DFT results

InCu2Zr (Pmmm) by PBEsol -> bulk elastic modulus 115 GPa
MoWSe6 (C2/m) by PET-OMAD-S (machine-learned potential) -> bulk elastic modulus 75 GPa
Al2SrP2 (P63/mmc) by PBEsol -> bulk elastic modulus 68 GPa
In3NiCo2 (C2/m) by r2SCAN -> bulk elastic modulus 126 GPa
RhCaO6Cl (P312) by PBEsol -> bulk elastic modulus 107 GPa
AlInPt6 (P4/mmm) by HSE06 -> bulk elastic modulus 232 GPa
Sc2Br4ICl (Cm) by PET-OMat-S+D3(BJ) (machine-learned potential) -> bulk elastic modulus 15 GPa
In4NAs2Bi (R3m) by PET-OMAD-S (machine-learned potential) -> bulk elastic modulus 53 GPa
LaCu2BiO2Se2 (P4mm) by AM05 -> bulk elastic modulus 82 GPa
InZnTlI2Br4 (C2) by PET-OMAD-S+D3(BJ) (machine-learned potential) -> bulk elastic modulus 23 GPa
TlHIBr (Ima2) by PBEsol -> bulk elastic modulus 15 GPa
InGaB2As4 (Amm2) by PBEsol -> bulk elastic modulus 87 GPa